First-principles data

crystal; space group; system; functional; remark; result
IrAg; P4/nmm; -; r2SCAN meta-GGA; -; "density 16.00 g/cm³; energy above competing phases 31 meV/atom; cohesive energy 4.97 eV/atom; states at Fermi level 0.58 per eV per atom"
GeSb2Se7; P21/c; -; r2SCAN+rVV10; -; formation energy -0.21 eV/atom
KNaRuO4; #33; -; r2SCAN meta-GGA; -; formation energy -1.48 eV/atom
Ga6Se; #164; -; r2SCAN meta-GGA; -; "density 5.56 g/cm³; energy above competing phases 129 meV/atom; cohesive energy 2.86 eV/atom; states at Fermi level 0.24 per eV per atom"
K5Sr3Nb4Mo4O24; #5; double counting: following, bands: pbesol, kelvin: 600; PBEsol+DMFT at 600 K, paramagnetic; -; "paramagnet's gap by DMFT 0.0 eV; mass enhancement by DMFT 1.60; electronic heat capacity coefficient γ by DMFT, per formula unit 75.1 mJ/(mol K²); paramagnet's largest lasting local moment along one axis by DMFT 0.69 μB; largest instantaneous local moment along one axis by DMFT 1.78 μB"
Hf2Sn4Ta2O13; #1; -; HSE06 hybrid DFT; -; calculated least direct gap 2.62 eV
As2TeSeS; #11; -; optB86b-vdW; -; "density 4.93 g/cm³; energy above competing phases 50 meV/atom"
In2BiSb; P2/m; -; r2SCAN+rVV10; -; "density 6.35 g/cm³; cohesive energy 2.68 eV/atom; states at Fermi level 0.042 per eV per atom"
Ti3VMn2C; #227; double counting: fixed, bands: pbesol, kelvin: 600; PBEsol+DMFT at 600 K with a fixed double counting, paramagnetic; -; "paramagnet's gap by DMFT 0.0 eV; mass enhancement by DMFT 1.30; electronic heat capacity coefficient γ by DMFT, per formula unit 21.3 mJ/(mol K²); paramagnet's largest lasting local moment along one axis by DMFT 0.45 μB; largest instantaneous local moment along one axis by DMFT 2.07 μB"
BaLa2SnTe2; #15; -; r2SCAN meta-GGA; -; net magnetic moment 0.00 μB/atom
Cr3TeSe2; R-3m; (01-15) surface; r2SCAN+rVV10; -; surface energy 0.68 J/m2
Al2HfTe5; #11; -; r2SCAN+rVV10; -; "density 5.46 g/cm³; cohesive energy 4.01 eV/atom; states at Fermi level 0.111 per eV per atom"
FeAlSi; #129; -; r2SCAN meta-GGA; the magnetic order is undecided; "largest atomic moment 0.64 μB; magnetisation 0.00 T; size of the spin polarisation at Fermi level 0.00 %; lead of parallel spins over the best other order -4 meV per magnetic atom"
YPtGaO5; #55; -; r2SCAN+U; -; density 7.78 g/cm³
AlTa3N6; Pna21; -; r2SCAN meta-GGA; -; "density 9.37 g/cm³; energy above competing phases 98 meV/atom; cohesive energy 6.87 eV/atom"
Nb5N4; #6; -; r2SCAN meta-GGA; -; volume 12.1 Å³/atom